Calculated properties

Crystal, System, Method, Remark, ΔM_spin of the FM slab upon adsorption [μB per molecule]
pristine (111) facet of Ni, "ordered monolayer of the alkyne C12H5F17 (R-C≡CH → RCC* + ½ H2, R = 1H,1H,2H,2H-perfluorodecyl), 2.4 molecules/nm², 1 per cell", BEEF-vdW on rev-vdW-DF2 geometries, not checked against measurements; uncertain by about 0.2 μB, -1.2